Calculated properties

gaseous RuH3, name: ruthenium trihydride by B2GP-PLYP-D3(BJ)//ωB97X-D3(BJ) (remark: not checked against measurements) => first vertical ionization energy 8.89 eV, adiabatic ionization potential with rearrangement of the cation 7.74 eV, vertical electron affinity 0.93 eV
free pair of neutral carbon and aluminum atoms, lowest electronic state found, relative to the separate atoms by scalar-relativistic PBE0 (remark: not checked against measurements) => V(r = 1.3 Å) 4.316 eV, V(r = 1.4 Å) 1.301 eV, V(r = 1.5 Å) -0.576 eV, V(r = 1.6 Å) -2.023 eV